DFT results

| Compound | Symmetry | Method | Result |
|---|---|---|---|
| AgZn6Ga | Amm2 | DFT-r2SCAN | ε2^inter(0.5 eV) 249; ε2^inter(0.75 eV) 117; ε2^inter(1 eV) 63; ε2^inter(1.25 eV) 35; ε2^inter(1.5 eV) 20; ε2^inter(2 eV) 8.0 |
| Ti5Ir4Cu | P4/mmm | DFT-r2SCAN | ε2^inter(0.5 eV) 77; ε2^inter(0.75 eV) 47; ε2^inter(1 eV) 28; ε2^inter(1.25 eV) 24; ε2^inter(1.5 eV) 15; ε2^inter(2 eV) 12 |
| YPtAl | Pnma | DFT-r2SCAN | ε2^inter(0.5 eV) 48; ε2^inter(0.75 eV) 45; ε2^inter(1 eV) 45; ε2^inter(1.25 eV) 30; ε2^inter(1.5 eV) 21; ε2^inter(2 eV) 13 |
| ThCo5 | P6/mmm | DFT-r2SCAN | ε2^inter(0.5 eV) 84; ε2^inter(0.75 eV) 76; ε2^inter(1 eV) 46; ε2^inter(1.25 eV) 40; ε2^inter(1.5 eV) 32; ε2^inter(2 eV) 29 |
| PrNi2In | Pmma | DFT-r2SCAN | ε2^inter(3 eV) 11; ε2^inter(5 eV) 6.3 |
| CaAu6Zn4 | P-6m2 | DFT-r2SCAN | ε2^inter(3 eV) 4.8; ε2^inter(5 eV) 5.1 |
| LuRhSn | P-62m | DFT-r2SCAN | ε2^inter(3 eV) 15; ε2^inter(5 eV) 9.6 |
| Sc6MgRh5 | Immm | DFT-r2SCAN | ε2^inter(0.5 eV) 84; ε2^inter(0.75 eV) 95; ε2^inter(1 eV) 43; ε2^inter(1.25 eV) 22; ε2^inter(1.5 eV) 15; ε2^inter(2 eV) 9.8 |
| HfNbAs | Pnma | DFT-r2SCAN | ε2^inter(0.5 eV) 62; ε2^inter(0.75 eV) 40; ε2^inter(1 eV) 30; ε2^inter(1.25 eV) 26; ε2^inter(1.5 eV) 23; ε2^inter(2 eV) 23 |
| LaPd2Sn | P63/mmc | DFT-r2SCAN | ε2^inter(3 eV) 11; ε2^inter(5 eV) 8.0 |
| VNiPt | Pmmn | DFT-r2SCAN | ε2^inter(3 eV) 24; ε2^inter(5 eV) 8.6 |
| Sc10Ge3Si3 | P-62m | DFT-r2SCAN | ε2^inter(0.5 eV) 26; ε2^inter(0.75 eV) 20; ε2^inter(1 eV) 21; ε2^inter(1.25 eV) 19; ε2^inter(1.5 eV) 24; ε2^inter(2 eV) 20 |
| SrMgZn17 | R3m | DFT-r2SCAN | ε2^inter(0.5 eV) 191; ε2^inter(0.75 eV) 99; ε2^inter(1 eV) 55; ε2^inter(1.25 eV) 43; ε2^inter(1.5 eV) 41; ε2^inter(2 eV) 33 |
| NbPd2 | I4/mmm | DFT-r2SCAN | ε2^inter(3 eV) 33; ε2^inter(5 eV) 9.5 |
| ScMgRuPd | P4mm | DFT-r2SCAN | ε2^inter(3 eV) 13; ε2^inter(5 eV) 10 |
| ZrBr | R-3m | r2SCAN+rVV10 | ε2^inter(0.5 eV) 9.7; ε2^inter(0.75 eV) 7.7; ε2^inter(1 eV) 5.6; ε2^inter(1.25 eV) 4.9; ε2^inter(1.5 eV) 5.4; ε2^inter(2 eV) 6.3 |